With GGA-PBE, we obtain for Al2Au intermetallic (Fm-3m) (with the lattice vectors of Al2Cu) a bulk elastic modulus of 190 GPa.
With PET-OMat-S (machine-learned potential), we obtain for Ca2AuGe (Amm2) a bulk elastic modulus of 44 GPa.
With PET-OMat-S (machine-learned potential), we obtain for SrAl2Ag intermetallic (P4/mmm) a bulk elastic modulus of 47 GPa.
With PET-OMat-S (machine-learned potential), we obtain for SnSi2CGe2 (P3m1) a bulk elastic modulus of 75 GPa.
With SevenNet-l3i5 (machine-learned potential), we obtain for SrPbF4 (R-3m) a bulk elastic modulus of 66 GPa.
With PET-OMat-S (machine-learned potential), we obtain for B2AlSb3 (I-4m2) a bulk elastic modulus of 73 GPa.
With r²SCAN, we obtain for In2GaSb2As (Imm2) a bulk elastic modulus of 50 GPa.
With SevenNet-l3i5 (machine-learned potential), we obtain for SnSiO4 (P2) a bulk elastic modulus of 23 GPa.
Calculations on Ni4GeSi3 (R3) with PET-OMat-S (machine-learned potential) yield a bulk elastic modulus of 163 GPa.
Calculations on CaZnSn2O6 (R3) with SevenNet-l3i5 (machine-learned potential) yield a bulk elastic modulus of 110 GPa.
Calculations on V3Nb3CN5 (Cm) with PET-OMAD-S (machine-learned potential) yield a bulk elastic modulus of 306 GPa.
With PET-OMat-S (machine-learned potential), we obtain for the titanium chromium nitride TiCrN2 (P3m1) a bulk elastic modulus of 233 GPa.
Calculations on DyFePt4 (P-6m2) with PET-OMat-S (machine-learned potential) yield a bulk elastic modulus of 163 GPa.
With GGA-PBE, we obtain for the yttrium palladium germanide YPdGe (F-43m) a bulk elastic modulus of 88 GPa.
With SevenNet-l3i5 (machine-learned potential), we obtain for CdMnTi2O6 (R-3) (R-3 order with 100% unlike pairs) a bulk elastic modulus of 149 GPa.
With GGA-PBE, we obtain for TaNbN2 (P-6m2) a bulk elastic modulus of 327 GPa.
Calculations on the tungsten molybdenum sulfide WMo3S8 (Pmm2) with MACE-MPA-0+D3(BJ) (machine-learned potential) yield a bulk elastic modulus of 74 GPa.
With PET-OMat-S (machine-learned potential), we obtain for Zr2FeAu3 intermetallic (R-3m) a bulk elastic modulus of 139 GPa.
With SevenNet-0 (machine-learned potential), we obtain for Zr3Ge3N8 (R3) a bulk elastic modulus of 144 GPa.
Calculations on antiperovskite Ca3SnO (Pm-3m) with MACE-MPA-0 (machine-learned potential) yield a bulk elastic modulus of 61 GPa.
Calculations on TaNbRu2 intermetallic (Pmmm) with MACE-MPA-0 (machine-learned potential) yield a bulk elastic modulus of 214 GPa.
Calculations on the scandium yttrium nitride ScYN2 (C2/m) with PET-OMat-S (machine-learned potential) yield a bulk elastic modulus of 168 GPa.
With MACE-MPA-0 (machine-learned potential), we obtain for Mg4ZnSe5 (C2/m) a bulk elastic modulus of 63 GPa.
Calculations on rock-salt GeS (Fm-3m) with DFT-LDA yield a bulk elastic modulus of 76 GPa. Measurements on GeS (alpha-SnS type, Pnma) find a bulk modulus of 40.7 GPa.
Calculations on the yttrium scandium indium nitride YSc2In2N5 (Cmcm) with SevenNet-l3i5 (machine-learned potential) yield a bulk elastic modulus of 165 GPa.
Calculations on the niobium zirconium oxide NbZr3O8 (Pmmm) with GGA-PBEsol yield a bulk elastic modulus of 262 GPa.
Calculations on Al4Sb3As (P-43m) with MACE-MPA-0+D3(BJ) (machine-learned potential) yield a bulk elastic modulus of 64 GPa.
Calculations on the tantalum molybdenum carbide TaMoC2 (P4/mmm) with AM05 yield a bulk elastic modulus of 354 GPa.
Calculations on CrMnPGe (Cm) with MACE-MPA-0 (machine-learned potential) (remark: doubtful: it relaxed to a cell whose proportions differ from the given one's by over 8%) yield a bulk elastic modulus of 73 GPa.
Calculations on WMo3N4 (P-6m2) with PET-MAD-S 1.6 (machine-learned potential) yield a bulk elastic modulus of 275 GPa.
Calculations on L12-ordered CoPd3 with BLYP yield a bulk elastic modulus of 140 GPa.
Calculations on Ga3As2Sb (Pm) with GGA-PBE yield a bulk elastic modulus of 54 GPa.